compound  space group  system  functional  remark  result  observed
rhombohedral LaNaOSe(112̄0) surface  R3m, no. 160  d_slab = 4.0 Å  DFT-PBE  -  surface energy γ 0.3 J/m2  -
galena (PbS)  Fm3̄m, no. 225  neutral oxygen in an interstitial position, 32-site supercell  PBE0  -  calculated largest energy gap near the Fermi level 1.509 eV; calculated ε(lowest unoccupied) − ε(highest occupied) 1.509 eV  undoped PbS (galena, Fm-3m): band gap 0.4 eV
monoclinic S₃SeSn₂  C2/m, no. 12  two-dimensional (2D) nanosheet, N = 2 layers  PET-OMAD-S+D3(BJ) (machine-learned potential)  -  cleavage energy 0.5 J/m2  -
cubic Cl₆CsPtRb(110) surface  F4̄3m, no. 216  d_slab = 3.7 Å  PET-OMat-S (machine-learned potential)  -  surface energy γ 0.1 J/m2  -
TaMoCN  P3m1  (11-20) surface, 8.8 Å film  revPBE  -  WF 3.8 eV  -
tetragonal AlPt₃  I4/mcm, no. 140  -  EAM (force field)  doubtful  cell volume per atom 15 Å^3/atom  -
triclinic CGe₂N₄O₂Si  P1, no. 1  -  PBE+D3(BJ)  -  conduction-band effective mass 0.58 m_e  -
monoclinic Pb₆S₅Se(010) surface  C2/m, no. 12  d_slab = 12.8 Å  DFT-r2SCAN  doubtful: it includes the strain energy of another functional's geometry  surface energy γ 0.4 J/m2  -
B3 MgO(110) surface  -  d_slab = 6.5 Å  MACE-MPA-0 (machine-learned potential)  -  surface energy γ 1.4 J/m2  MgO (Fm-3m): mean surface energy 1 J/m² (298 K)
GaAlAs2  P1  Si substituting for Ga (site 2 of 2), 1 in 8  AM05  -  calculated largest energy gap near the Fermi level 1.152 eV; calculated ε(lowest unoccupied) − ε(highest occupied) 0.000 eV  -
rock-salt InN  Fm-3m  (001) surface, 7.1 Å film  DFT-PBEsol  -  density of states N(E) averaged over approximately EF ± 0.2 eV 0.152 states/eV per atom  -
HfTiN2  P1  neutral Ti vacancy (site 1 of 3), 24-atom cell, from the pure elements  DFT (LDA)  doubtful: it includes the strain energy of another functional's geometry  formation energy 3.6 eV  -